Calculated properties

Crystal & Space group & Case & Theory & Remark & Electronic density of states near the Fermi level (within about 0.4 eV) [states/eV per atom] \\
\hline
WAl12 & Im-3 & Ir substituting for W, 1 in 4 & v2-sregTM & doubtful & 0.293 \\